Simulation summary

NEt3 adsorbed on TiN(111), with a full layer of O in the places of the next N, undissociated, 1.08 molecules/nm² by r2SCAN+rVV10 (remark: not checked against measurements; an idealized termination; a bond of the surface opens) → adsorption energy (negative if bound) -1.28 eV
TaCl<sub>5</sub> adsorbed on hydroxylated monoclinic ZrO<sub>2</sub>(-111) with 4.5 × 10¹⁴ bridging OH per cm², undissociated, 0.75 molecules/nm² by rev-vdW-DF2//r2SCAN+rVV10 (remark: not checked against measurements; a bond of the surface opens) → adsorption energy (negative if bound) -2.48 eV
SiMe3(OMe) adsorbed on diamond(100)-(2×1), with one H on each dimer atom, undissociated, 0.99 molecules/nm² by r2SCAN+rVV10 (remark: not checked against measurements) → adsorption energy (negative if bound) -0.43 eV
Mo(NtBu)2(NMe2)2 adsorbed on bare Co(0001), undissociated, 0.68 molecules/nm² by vdW-DF2 (remark: the same calculation in r2SCAN+rVV10 missed its lab check; partly dissociated, with a bond stretched by over 18%) → adsorption energy (negative if bound) -0.41 eV
P(CH<sub>3</sub>)<sub>3</sub> adsorbed on θ-CuAl<sub>2</sub>(001) with Al termination by r2SCAN+rVV10//rev-vdW-DF2 (remark: the same calculation in rev-vdW-DF2 missed its lab check) → adsorption energy (negative if bound) -1.32 eV, formation energy (against CH4(g), PH3(g) and H2(g)) 0.18 eV
C<sub>2</sub>H<sub>2</sub> on α-cristobalite SiO<sub>2</sub>(101) with 2.4 trimethylsiloxy and 2.4 OH groups per nm², undissociated, 0.61 molecules/nm² by r2SCAN+rVV10 (remark: not checked against measurements; one of several forms of this termination; at best metastable, as a reacted form is lower in r2SCAN+rVV10) → adsorption energy (negative if bound) -0.35 eV
CF<sub>2</sub> adsorbed on hydroxylated rutile SnO<sub>2</sub>(110), with 4.7 terminal OH and 4.7 bridging OH per nm², undissociated, 0.78 molecules/nm² by ωB97M-V//r2SCAN+rVV10 (remark: not checked against measurements; depends on the slab's thickness; at best metastable, as a reacted form is lower in r2SCAN+rVV10; a bond of the surface opens) → adsorption energy (negative if bound) -1.47 eV
CO_ads on ruthenium (0001) by RPBE//rev-vdW-DF2 (remark: the same calculation in rev-vdW-DF2 missed its lab check) → adsorption energy (negative if bound) -1.65 eV, formation energy (against CH4(g), H2O(g) and H2(g)) 1.07 eV